Calculated properties

Compound & Symmetry & Case & Theory & Remark & E_form [eV] \\
\hline
paraelectric antimony sulphoiodide & Pnma, orthorhombic & neutral interstitial Cu (Cu(i)), 24-atom cell, from the pure elements & r²SCAN+rVV10 & - & 1.27 \\
Co5Nb & F-43m, cubic & neutral vacancy on the Co sublattice (V(Co)) (6-fold site), 24-atom cell, Nb-rich & GGA-PBEsol & - & 1.19 \\
Sb3Se2 & R-3m, rhombohedral & neutral vacancy on the Sb sublattice (V(Sb)) (3-fold site), 35-atom cell, Sb-rich & PET-OMat-S (machine-learned potential) & doubtful: it includes the strain energy of another functional's geometry & 0.56 \\
Ba4GeBr4 & C2/m, monoclinic & neutral vacancy on the Ba sublattice (V(Ba)) (next to 4 Br and 2 Ge), 27-atom cell, from the pure elements & r²SCAN+rVV10 & doubtful: it includes the strain energy of another functional's geometry & 3.11 \\
PbSnS2 & C2/m & neutral Sn vacancy (site 1 of 3), 48-atom cell, from the pure elements & SevenNet-0 (machine-learned potential) & - & 0.33 \\
MoWS3Se & Imm2, orthorhombic & neutral vacancy on the S sublattice (V(S)) (site 3 of 3), 24-atom cell, from the pure elements & GGA-PBEsol & doubtful: it includes the strain energy of another functional's geometry & 3.46 \\
ZnCd3Mg2Se6 & Cm, monoclinic & neutral interstitial Mg (Mg(i)), 36-atom cell, from the pure elements & HSE & doubtful: it includes the strain energy of another functional's geometry & 1.10 \\
Sr3Mg2Au4Ga2 & P-3m1 & neutral Sr vacancy (next to 6 Au, 3 Ga and 3 Mg), 44-atom cell, from the pure elements & PET-OMat-S (machine-learned potential) & - & 1.99 \\
V16SiC4 & C2/m, monoclinic & neutral vacancy on the vanadium sublattice (v(V)) (site 2 of 6), 42-atom cell, from the pure elements & MACE-MPA-0 (machine-learned potential) & - & 3.64 \\
IrRbPoO6 & P312, trigonal & neutral interstitial Li (Li(i)), 27-atom cell, from the pure elements & r²SCAN & - & -2.04 \\
CuAgPt2Sc4 & R-3m, rhombohedral & neutral vacancy on the Pt sublattice (V(Pt)), 32-atom cell, from the pure elements & r²SCAN+SOC & doubtful: it includes the strain energy of another functional's geometry & 3.44 \\
Ga6NAs4Sb & Cm, monoclinic & neutral vacancy on the As sublattice (V(As)) (site 2 of 4), 36-atom cell, from the pure elements & LDA & doubtful: it includes the strain energy of another functional's geometry & 1.74 \\